## AuV4GeN2 (space group P-6m2)
r2SCAN results
V/N: 12 A^3/atom

## Cd2TlCs2Cl7 (space group I4/mmm)
r²SCAN+rVV10 results
calculated band gap: 3.2 eV

## Al6Pd5Ir (space group Immm)
r2SCAN results
wavelength of the dip in reflectivity: 460 nm
R at the reflectance dip: 26 %

## V2Ba3Li2O7Cl4 (space group C2/m)
r2SCAN results
energy separation ΔE to the next valence band: 0.11 eV